Calculated properties

| Crystal | Case | Theory | Remark | Harmonic wavenumber [cm-1] | Harmonic wavenumber with D in place of H [cm-1] |
|---|---|---|---|---|---|
| α-cristobalite SiO<sub>2</sub>(101) slab bearing 4.9 single silanols (≡Si-OH) per square nanometer of surface | band of the Hf-O stretch of O bonded to Hf and Y (one mode per cell) at the reacting site after the step Y-O-H* + HfCl4 → Y-O-HfCl3* + HCl (earlier: YCp3 binds at O-H and loses Cp as CpH, then H2O replaces the grafted group's Cp with OH, releasing CpH (twice)), cell area 1.6 nm² | r2SCAN+rVV10 | such values missed their lab check in r2SCAN+rVV10; one OH had gained or lost an atom beforehand, which the equation doesn't show; the product may have lower forms | 829 | 829 |